Simulation summary

According to GGA-PBEsol, t-phase Hf0.5Zr0.5O2 (P42/nmc) with 3.12% Ca (cation-site basis) and 1.56% compensating O vacancies (O-site basis) (epitaxially strained to the (111) plane of the polar phase at -2% biaxial strain, in its own lowest-energy orientation, single Zr16Hf15CaO63 SQS) (remark: the same calculation in r2SCAN+rVV10 missed its lab check; the tetragonal cell is distorted, and is tetragonal only on average) has a total energy relative to the ferroelectric orthorhombic (Pca2_1) film of 10.6 meV per formula unit. According to HSE06 on r2SCAN geometries, an O atom (bonded to 4 Zn at 1.95 to 2.05 Å) in amorphous In-Ga-Zn oxide (In:Ga:Zn = 1:1:4) (defect-free, quenched sample 3) (remark: such values missed their lab check; a learned potential made the glass) has a ¹⁷O C_Q of -2.05 MHz.